Calculated properties

O vacancy near the amorphous Al2O3/amorphous SiO2 interface, 1.2 Å into the amorphous Al2O3 from interface 1 by DFT-HSE06 (remark: one site in one model; a nearby site is lower; a lower state of another sort isn't counted; includes a wider rearrangement of the stack; a lower structure may be missing; this method missed its lab check) => transition level above valence band of amorphous Al2O3 (+2/0) 3.61 eV